At the LAK on r²SCAN geometries level, an In atom (bonded to 5 O; 3.61 Å from the defect) at interstitial H (charge +1; as a hydroxyl; nearest metals Zn at 2.2 Å, In at 2.6 Å, Ga at 2.7 Å, In at 2.8 Å and Ga at 2.9 Å) in amorphous InGaZnO₄ (remark: such values missed their lab check, which had only other elements; a learned potential made the glass) shows a C_Q(¹¹⁵In) of -158 MHz.